Computed values

1. NiGa3O3 (space group P321): r²SCAN mass per unit volume 6.76 g/cm³, energy relative to the most stable decomposition products 105 meV atom⁻¹, crystal binding energy relative to isolated atoms 4.60 eV per atom, DOS at the Fermi level 0.11 per eV per atom